{"formula": "HfAuGa", "sg": "F-43m", "xc": "r²SCAN", "calculated E_g^dir [eV]": 1.15}